First-principles data

We ran r2SCAN on Ge1 O5 Pb3 [P21] and found that its mean polar LO phonon energy is 41 meV. When Bi1 Ga1 Te1 [Cm] is calculated with r²SCAN+rVV10 and r²SCAN, the mean polar LO phonon energy is 20 meV. We ran r2SCAN on As1 B1 Ca3 O3 [P63/mmc] and found that its mean polar LO phonon energy is 44 meV. We ran r²SCAN+U on 2H delafossite AgCoO2 and found that its mean polar LO phonon energy is 51 meV. We ran r²SCAN+rVV10 and r²SCAN on Cd1 Cl2 O2 Pb2 [C2/m] and found that its mean polar LO phonon energy is 32 meV. We ran r2SCAN on O4 Sb1 Sn1 [Cmmm] and found that its mean polar LO phonon energy is 58 meV. When Ba1 Cu1 S3 Sm1 [Cmcm] is calculated with r2SCAN, the mean polar LO phonon energy is 30 meV. When Be1 S2 Zn1 [Cm] is calculated with r2SCAN, the mean polar LO phonon energy is 54 meV. We ran r2SCAN on Bi4 Ca1 O9 [P2/c] and found that its mean polar LO phonon energy is 46 meV. When Dy1 Se2 Tl1 [R-3m] is calculated with r²SCAN+rVV10 and r²SCAN, the mean polar LO phonon energy is 20 meV. We ran r²SCAN+rVV10 and r²SCAN on Cd3 S1 Te2 [P3m1] and found that its mean polar LO phonon energy is 25 meV. We ran r2SCAN on KBiO2 [C2/c] and found that its mean polar LO phonon energy is 48 meV. When Al1 Sb1 Te1 Zn1 [R3m] is calculated with r²SCAN+rVV10 and r²SCAN, the mean polar LO phonon energy is 29 meV. We ran r2SCAN on YInO3 [Pnma] and found that its mean polar LO phonon energy is 53 meV. We ran r2SCAN on cubic Hf3N4 and found that its mean polar LO phonon energy is 75 meV. When CaLaCuSeS2 [Cmcm] is calculated with r2SCAN, the mean polar LO phonon energy is 32 meV. We ran r²SCAN+rVV10 and r²SCAN on ε-GaTe [P-6m2] and found that its mean polar LO phonon energy is 24 meV. We ran r2SCAN on Ba2 O6 Pt1 Zr1 [Fm-3m] and found that its mean polar LO phonon energy is 63 meV. We ran r2SCAN on O4 Sr1 Y2 [Fd-3m] and found that its mean polar LO phonon energy is 66 meV. We ran r2SCAN on Cs1 N7 P4 [Pnma] and found that its mean polar LO phonon energy is 99 meV. When TiMnIrSi [F-43m] is calculated with r2SCAN, the mean polar LO phonon energy is 50 meV. When BPSe4 [I-4] is calculated with r2SCAN, the mean polar LO phonon energy is 42 meV. We ran r²SCAN+rVV10 and r²SCAN on P1 Si1 [R-3m] and found that its mean polar LO phonon energy is 62 meV. We ran r²SCAN+rVV10 and r²SCAN on chalcopyrite LiGaTe2 [I-42d] and found that its mean polar LO phonon energy is 28 meV.